Q: What does r²SCAN give for neutral In_Ga (site 1 of 5) in a sheet of InGa5TeSe5 (36-atom supercell, referenced to the pure elements)?
A: The formation energy is 0.22 eV.

Q: What does PET-OMAD-S (machine-learned potential) give for K_Na in Na2LiAu3 (P63/mmc) (1 in every 12 substituted)?
A: The substitution energy is 0.45 eV.

Task: estimate the r²SCAN result for K3RbCdP2 (R3m).
Answer: transverse speed of sound in a polycrystal 1.809 km/s and elastic Debye temperature 180.1 K

Q: What does HSEsol give for Ca4GeSe5 (I4)?
A: The calculated widest gap near the Fermi level is 2.805 eV and the calculated gap between filled and empty levels is 2.805 eV.

Task: estimate the HSEsol result for the (110) surface of CaZnP (C2/m) (3.7 Å film).
Answer: calculated band gap 1.12 eV

Task: estimate the vdW-DF3-opt2 result for PdZrSb2 (100) (P4/nmm) (8.5 Å thin film).
Answer: work function 4.60 eV

Q: What does WC give for V3Mo (Fm-3m)?
A: The density of states within about 0.2 eV of the Fermi level is 1.436 states/eV per atom and the mean Fermi velocity is 4.162 10⁵ m/s.

Q: What does LDA give for neutral Ag_Au (site 3 of 4) in Au9AgIn2 (P4/mmm) (24-atom supercell, referenced to the pure elements) (remark: doubtful: it includes the strain energy of another functional's geometry)?
A: The formation energy is 0.00 eV.